1. Si$_{0.5}$Ge$_{0.5}$(100) with OH on each dimer's Si and H on its Ge, alternating sides along the row, recoil ejection of Si(OH) from the surface, COM kick to Si(OH) along the outward normal, E$_{recoil}$ = 7.605 eV, 3 Si-Ge bonds to slab, group's Si at depth 2.10 Å from topmost atom, A$_{cell}$ = 1.22 nm², T = 0 K, one run: r2SCAN molecular dynamics vertical displacement of Si(OH) at 105.96 fs 3.51 Å, vertical displacement of Si(OH) at 131.4 fs 4.00 Å